{"compound": "RuOsTe4", "space_group": "P2/m", "system": "Sb substitutional on Os, 1 out of 4", "method": "hybrid DFT (HSE06)", "computed energy gap between occupied and unoccupied states [eV]": 0.000}
{"compound": "SrVZnF6", "space_group": "P312", "system": "neutral vacant F site, 27 atoms/cell", "method": "DFT-PBEsol", "computed energy gap between occupied and unoccupied states [eV]": 0.000}